monoclinic TiNbC (space group Cm) was studied in HISS, where its computed band gap equals 0.00 eV.

rhombohedral Ga4P3N (space group R3m) was studied in TPSS, where its computed band gap equals 0.00 eV.

monoclinic RbSnInBr4Cl2 (space group C2) (under biaxial strain of -2.4% in the (001) plane) was studied in TASK, where its computed band gap equals 3.18 eV.

orthorhombic BaYCuSe3 (space group Cmcm) (-3% (001) biaxial strain, out-of-plane dimension fixed) was studied in r²SCAN-L, where its computed band gap equals 1.04 eV.